First-principles data

optB88-vdW gives BiSbIn2S6 [Pm, no. 6] (remark: doubtful: it includes the strain energy of another functional's geometry) an enthalpy of mixing ΔH_mix from the P21/m end members BiInS3 and SbInS3 of 0.707 meV per atom.